First-principles data

Within vdW-DF-cx, SiSbTe3 (Cm) (remark: doubtful: it includes the strain energy of another functional's geometry) is found to have an energy relative to the Cm order with 33% unlike pairs of 0.084 meV/atom.
Mg3HgZn2S6 (#1) (Cm order with 40% unlike pairs) was studied in DFT-PBEsol, where its energy relative to the Cm order with 33% unlike pairs equals 0.851 meV/atom.